With r2SCAN+rVV10 shifted to the HSE06 gap, we obtain for C<sub>4</sub>H<sub>6</sub>CuO<sub>6</sub> (P2<sub>1</sub>/c) a refractive index in the long-wavelength limit of 1.60, an electronic contribution to the dielectric constant of 2.56, a n(589 nm) of 1.62, a long-wavelength Δn of 0.211, an optical birefringence at 589 nm of 0.224 and an Abbe number V<sub>d</sub> of 53.
Calculations on BaHgF6 (R-3m) with r2SCAN shifted to the HSE06 gap yield a refractive index in the long-wavelength limit of 2.07, an electronic contribution to the dielectric constant of 4.29, a n(589 nm) of 2.57, a long-wavelength Δn of 0.334, an optical birefringence at 589 nm of 0.631 and a lowest photon energy with direct absorption coefficient α<sub>dir</sub> ≥ 1 μm⁻¹ of 2.49 eV.
With r2SCAN shifted to the HSE06 gap, we obtain for PrYCu2O4 (P-3m1) a refractive index in the long-wavelength limit of 2.06, an electronic contribution to the dielectric constant of 4.24, a n(589 nm) of 2.15, a long-wavelength Δn of 0.129, an optical birefringence at 589 nm of 0.166 and an Abbe number V<sub>d</sub> of 16.
With r2SCAN+rVV10 shifted to the HSE06 gap, we obtain for Cs3BS3 (P21/c) a refractive index in the long-wavelength limit of 1.91, an electronic contribution to the dielectric constant of 3.65, a n(589 nm) of 1.97, a long-wavelength Δn of 0.070, an optical birefringence at 589 nm of 0.084 and an Abbe number V<sub>d</sub> of 20.
With r2SCAN shifted to the HSE06 gap, we obtain for SrCuMgF<sub>6</sub> (P-31c) a refractive index in the long-wavelength limit of 1.41, an electronic contribution to the dielectric constant of 1.98, a n(589 nm) of 1.41, a long-wavelength Δn of 0.022, an optical birefringence at 589 nm of 0.023 and an Abbe number V<sub>d</sub> of 99.
Calculations on GaSbF<sub>6</sub> (C2/m) with r2SCAN shifted to the HSE06 gap yield a refractive index in the long-wavelength limit of 1.61, an electronic contribution to the dielectric constant of 2.59, a n(589 nm) of 1.64, a long-wavelength Δn of 0.003, an optical birefringence at 589 nm of 0.003 and an Abbe number V<sub>d</sub> of 30.
Calculations on K<sub>2</sub>Mg<sub>3</sub>Br<sub>8</sub> (C2/m) with r2SCAN+rVV10 shifted to the HSE06 gap yield a refractive index in the long-wavelength limit of 1.72, an electronic contribution to the dielectric constant of 2.96, a n(589 nm) of 1.75, a long-wavelength Δn of 0.004, an optical birefringence at 589 nm of 0.005 and an Abbe number V<sub>d</sub> of 38.
With r2SCAN shifted to the HSE06 gap, we obtain for Ca<sub>3</sub>Ti<sub>2</sub>O<sub>7</sub> (Cmc2<sub>1</sub>) a refractive index in the long-wavelength limit of 2.11, an electronic contribution to the dielectric constant of 4.45, a n(589 nm) of 2.18, a long-wavelength Δn of 0.034, an optical birefringence at 589 nm of 0.035 and an Abbe number V<sub>d</sub> of 23. In experiments on it, the refractive index is 2.22 (at 589 nm, in the basal plane).
Calculations on C<sub>30</sub>H<sub>22</sub>Co<sub>2</sub>N<sub>4</sub>O<sub>10</sub> (P-1) with r2SCAN+rVV10 shifted to the HSE06 gap yield a refractive index in the long-wavelength limit of 1.84, an electronic contribution to the dielectric constant of 3.37, a n(589 nm) of 1.89, a long-wavelength Δn of 0.446, an optical birefringence at 589 nm of 0.513 and an Abbe number V<sub>d</sub> of 20.
With r2SCAN+U shifted to the HSE06 gap, we obtain for BeFeGe<sub>2</sub>O<sub>6</sub> (C2/c) a refractive index in the long-wavelength limit of 1.79, an electronic contribution to the dielectric constant of 3.21, a n(589 nm) of 1.82, a long-wavelength Δn of 0.016, an optical birefringence at 589 nm of 0.018 and an Abbe number V<sub>d</sub> of 41.
With r2SCAN shifted to the HSE06 gap, we obtain for AuInF<sub>6</sub> (P4<sub>1</sub>2<sub>1</sub>2) a refractive index in the long-wavelength limit of 1.66, an electronic contribution to the dielectric constant of 2.74, a n(589 nm) of 1.68, a long-wavelength Δn of 0.079, an optical birefringence at 589 nm of 0.087 and an Abbe number V<sub>d</sub> of 41.
Calculations on K<sub>2</sub>NaGaAs<sub>2</sub> (Ibam) with r2SCAN+rVV10 shifted to the HSE06 gap yield a refractive index in the long-wavelength limit of 2.66, an electronic contribution to the dielectric constant of 7.07, a n(589 nm) of 3.26, a long-wavelength Δn of 0.177, an optical birefringence at 589 nm of 0.211 and a lowest photon energy with direct absorption coefficient α<sub>dir</sub> ≥ 1 μm⁻¹ of 1.85 eV.